- RhPtSi [F-43m], Ir substituting for Pt, 1 in 8: DFT-PBEsol near-Fermi-level density of states (DOS, window half-width ≈ 0.4 eV) 0.370 states/eV per atom
- Ta₃Cr₈Ga [P3m1], neutral Ta vacancy (next to 12 Cr, 3 Ga and 1 Ta), supercell of 36 atoms: optB88-vdW near-Fermi-level density of states (DOS, window half-width ≈ 0.4 eV) 0.993 states/eV per atom
- HfGe2 [Cmcm]: rev-vdW-DF2 near-Fermi-level density of states (DOS, window half-width ≈ 0.4 eV) 0.287 states/eV per atom
- Ni₅InSe [P4/mmm], S-for-Se substitution, 1 in every 4 substituted: DFT-PBEsol near-Fermi-level density of states (DOS, window half-width ≈ 0.4 eV) 0.590 states/eV per atom